Mg6CdFeO8 (space group P4/mmm), +0.5% biaxial strain in the (001) plane | PBE (remark: doubtful) | density of states within about 0.4 eV of the Fermi level 0.172 states/eV per atom | spin polarisation near the Fermi level -91.00 %
Ca3Zn4As4 (space group Immm), at 2.5 GPa | PBEsol | density of states within about 0.4 eV of the Fermi level 0.186 states/eV per atom